When Ba2CN2BrI [Cm] (at 1.5 GPa) is calculated with HSE06+BSE, the binding energy of the first direct exciton is 1.180 eV, the first bright exciton energy E<sub>X</sub> is 4.390 eV and the index of refraction n at a wavelength of 589 nm accounting for electron-hole attraction is 2.079.

We ran HSE06+BSE on KNa2POS3 [Cm] and found that its binding energy of the first direct exciton is 1.185 eV and its index of refraction n at a wavelength of 589 nm accounting for electron-hole attraction is 2.069.

When CdSiF<sub>6</sub> [R-3, no. 148] (-2% biaxial strain in the (10-10) plane) is calculated with HSE06+BSE, the binding energy of the first direct exciton is 1.649 eV, the first bright exciton energy E<sub>X</sub> is 6.440 eV and the index of refraction n at a wavelength of 589 nm accounting for electron-hole attraction is 1.476.

We ran HSE06+BSE on the cesium rubidium vanadium oxide CsRb<sub>2</sub>VO<sub>4</sub> [I-42m, no. 121] (at 2.5 GPa) and found that its binding energy of the first direct exciton is 2.911 eV and its first bright exciton energy E<sub>X</sub> is 3.056 eV.

When ordered Mg<sub>0.4</sub>Zn<sub>0.6</sub>O [I-4m2, no. 119] (-1% biaxial strain in the (001) plane) is calculated with HSE06+BSE, the binding energy of the first direct exciton is 0.478 eV, the first bright exciton energy E<sub>X</sub> is 2.635 eV and the index of refraction n at a wavelength of 589 nm accounting for electron-hole attraction is 2.053.

We ran G0W0+BSE on the gallium tantalum oxide GaTaO<sub>4</sub> [Cmmm, no. 65] (+1% uniaxial strain along [100]) and found that its binding energy of the first direct exciton is 0.451 eV and its index of refraction n at a wavelength of 589 nm accounting for electron-hole attraction is 2.243.

As measured, Ar (fcc, Fm-3m) at ambient pressure has an exciton binding energy of 2.36 eV (Wannier series Rydberg, fitted for n >= 2). As measured, Ar (solid, Fm-3m) at ambient pressure has a refractive index of 1.29 (at 488 nm, 60 K). We ran HSE06+BSE on Ar [Pm-3n, no. 223] (at 3 GPa) and found that its binding energy of the first direct exciton is 1.713 eV, its first bright exciton energy E<sub>X</sub> is 8.582 eV and its index of refraction n at a wavelength of 589 nm accounting for electron-hole attraction is 1.518.

When the barium aluminum lead oxide BaAl<sub>2</sub>PbO<sub>6</sub> [R-3, no. 148] is calculated with HSE06+BSE, the binding energy of the first direct exciton is 1.037 eV, the first bright exciton energy E<sub>X</sub> is 3.575 eV and the index of refraction n at a wavelength of 589 nm accounting for electron-hole attraction is 1.910.

In the lab, CaWO4 (scheelite, I41/a) shows a refractive index of 1.92 (at 589 nm, mean index). When CaWO4 [P2/c] is calculated with HSE06+BSE, the binding energy of the first direct exciton is 1.402 eV, the first bright exciton energy E<sub>X</sub> is 3.663 eV and the index of refraction n at a wavelength of 589 nm accounting for electron-hole attraction is 2.141.

When ZnTiF6 [Fm-3m] (+3% biaxial strain in the (001) plane, other dimensions held) is calculated with HSE06+BSE, the binding energy of the first direct exciton is 3.021 eV, the first bright exciton energy E<sub>X</sub> is 4.514 eV and the index of refraction n at a wavelength of 589 nm accounting for electron-hole attraction is 1.605.

When the zinc oxide ZnO<sub>2</sub> [Pa-3, no. 205] (+3% biaxial strain in the (001) plane, other dimensions held) is calculated with HSE06+BSE, the binding energy of the first direct exciton is 0.926 eV, the first bright exciton energy E<sub>X</sub> is 3.417 eV and the index of refraction n at a wavelength of 589 nm accounting for electron-hole attraction is 1.928.

Experimentally, unstrained BN (4-coordinated) has a refractive index of 2.117 (at 589 nm). Experimentally, unstrained BN (hBN, P63/mmc) has an exciton binding energy of 149 meV (single crystal, optical absorption and cathodoluminescence). When r-BN (+3% uniaxial strain along [11-20]) is calculated with HSE06+BSE, the binding energy of the first direct exciton is 0.807 eV, the first bright exciton energy E<sub>X</sub> is 5.096 eV and the index of refraction n at a wavelength of 589 nm accounting for electron-hole attraction is 2.221.